Computed values

V_O near an interface of HfO2/SiO2/Si(001), 0.8 Å into the amorphous SiO2 from interface 3, the second interface of SiO2 with HfO2, at a site bonded to 2 Hf + 1 Si, Fermi level at the VBM of Si, against O2 molecules / DFT-HSE06 (remark: one site in one model; not converged with the cell's size; not checked against measurements) / E_f (q = +2) 5.47 eV
CH2C(C)CH on Al/Cu-terminated θ-CuAl2(101) / r2SCAN+rVV10//rev-vdW-DF2 (remark: the same calculation in rev-vdW-DF2 missed its lab check) / E_form using CH4 gas and H2 gas as references 5.74 eV
adsorbed cyclo[C(CH3)CH(SiI2)CHCHCH] on ScSi(010) with Sc/Si termination (lattice axes ordered c < a < b) / r2SCAN+rVV10//rev-vdW-DF2 (remark: the same calculation in rev-vdW-DF2 missed its lab check; some starts fell apart, so it may be short-lived) / formation energy ΔEf with respect to gaseous CH4, SiH4, HI and H2 2.80 eV
CH3O adsorbed on a (111) iridium surface already carrying 1.9 acetylacetonate groups per square nanometer, 1.61 nm² cell, acac: acetylacetonate / RPBE//rev-vdW-DF2 (remark: the same calculation in rev-vdW-DF2 missed its lab check on clean surfaces) / formation energy referenced to gas-phase CH4, H2O and H2 1.93 eV
Rh(PF3) adsorbed on Rh(111) precovered with 6.0 P per nm², 1.01 nm² cell / RPBE//rev-vdW-DF2 (remark: the same calculation in rev-vdW-DF2 missed its lab check on clean surfaces) / E_form using solid Rh and HF, PH3 and H2 gases as references -2.18 eV
Si-site vacancy near SiO2 on Si(001), model #3, 4.9 Å inside the Si as measured from interface 1, site with 4 bonds to Si, EF = 0 (VBM of Si), relative to elemental Si / DFT-r2SCAN (remark: one site in one model; a nearby site is lower; a lower state of another sort isn't counted; a broken-symmetry spin state; not checked against measurements) / E_f (q = 0) 3.56 eV
Si vacancy near the interface of a SiO2 layer on 4H-SiC(1-100), 3.7 Å into the 4H-SiC from interface 1, at a site bonded to 4 C, Fermi level at the VBM of 4H-SiC, against Si / DFT-r2SCAN (remark: one site in one model; not checked against measurements) / E_f (q = -1) 8.51 eV / E_f (q = -2) 10.39 eV / E_f (q = -3) 12.89 eV / E_f (q = -4) 15.83 eV
adsorbed NH on the Al-terminated ZrAl3(110) slab in the D0₂₃ structure / r2SCAN+rVV10//rev-vdW-DF2 (remark: the same calculation in rev-vdW-DF2 missed its lab check) / E_form using NH3 gas and H2 gas as references -1.08 eV
CC(O)CHC(O)O adsorbed on Pt(111) / RPBE//rev-vdW-DF2 (remark: the same calculation in rev-vdW-DF2 missed its lab check) / formation energy referenced to gas-phase CH4, H2O and H2 9.03 eV
V_O+H complex in a-InTiO with In:Ti = 5:1, site-averaged, Fermi level at the conduction band minimum (n-type limit), ½O2 and ½H2 references / HISS (remark: a learned potential made the glass; not checked against measurements; single trapped electrons weren't searched, and may be lower in hybrids; some of its traps are shallow in r2SCAN, and may ionise in a larger cell; at some sites another trap is over 1 eV lower) / E_f (q = -1) 4.58 eV
Cu(cyclo[CCHCHCHCH])(P(CH3)3) adsorbed on Al/Cu-terminated η2-CuAl(001) (axes b < c < a) / r2SCAN+rVV10//rev-vdW-DF2 (remark: the same calculation in rev-vdW-DF2 missed its lab check) / E_form using solid Cu and CH4, PH3 and H2 gases as references 6.34 eV
In_P near the Al2O3/In-terminated InP(001) interface, 1.1 Å into the InP from interface 2, the lower cation-terminated (001) face of InP against Al2O3, at a site bonded to 4 In, Fermi level at the VBM of InP, against tetragonal In and black P / HISS (remark: one site in one model; a hybrid's energy for a metal is a doubtful reference; not checked against measurements) / E_f (q = -1) 3.18 eV
near-interface Ga vacancy, SiO2 on the polar faces of Al0.25Ga0.75N, 1.2 Å into the Al0.25Ga0.75N from interface 2, the N face, (000-1), of Al0.25Ga0.75N against SiO2, at a site bonded to 4 N, Fermi level at the VBM of Al0.25Ga0.75N, against α-Ga / DFT-r2SCAN (remark: one site in one model; the defect moves or rebonds away from this site; not converged with the cell's size; an unsure charge correction; not checked against measurements) / E_f (q = -3) 10.48 eV
CH3O on (CH3)3CN/Mo(110) at a precoverage of 2.9 (CH3)3CN/nm², slab area 1.75 × 10⁻¹⁴ cm² per cell / r2SCAN+rVV10//rev-vdW-DF2 (remark: the same calculation in rev-vdW-DF2 missed its lab check on clean surfaces) / formation energy referenced to gas-phase CH4, H2O and H2 -0.27 eV
C2H5 adsorbed on Ru(0001) precovered with 0.6 cymene per nm², 1.59 nm² cell, cymene: p-cymene / optB88-vdW//rev-vdW-DF2 (remark: the same calculation in rev-vdW-DF2 missed its lab check on clean surfaces) / E_form using CH4 gas and H2 gas as references 0.89 eV
Al(dmap)Cl adsorbed on Al-terminated Ni2Al3(10-11), dmap: 1-dimethylamino-2-propoxide / rev-vdW-DF2 (remark: this method missed its lab check) / formation energy, reference states Al(s), CH4(g), H2O(g), NH3(g), HCl(g) and H2(g) 0.09 eV
AlH(EtCp) adsorbed on Al-terminated NiAl(100) / rev-vdW-DF2 (remark: this method missed its lab check; an adsorbate's ring lies on the surface, and has nearly left its metal; some starts fell apart, so it may be short-lived) / reaction energy of formation from solid aluminum, gaseous CH4 and gaseous H2 4.67 eV